| crystal | method | base-10 logarithm of the forward reaction rate constant in s⁻¹ at 200 °C | base-10 logarithm of the forward reaction rate constant in s⁻¹ at 300 °C | base-10 logarithm of the forward reaction rate constant in s⁻¹ at 400 °C | log₁₀(k_−1/s⁻¹), reverse step, per site with θ = 1 for each reacting adsorbate, T = 300 °C |
|---|---|---|---|---|---|
| MoO(NH₃)Cl* → MoO(NH₃)* + Cl* on the Mo/N-terminated β-Mo₂N(001) surface | harmonic transition-state theory on RPBE//rev-vdW-DF2 | 5.8 | 7.1 | 8.0 | 12.1 |